Formula  Functional  Remark  Hirshfeld charge on the Co in the product [e]
CoCl2 + SiH2Cl2 → CoH(SiHCl2)Cl2 (gas phase, oxidative addition)  ωB97X-D3(BJ)  a species has a lower, rearranged form  0.25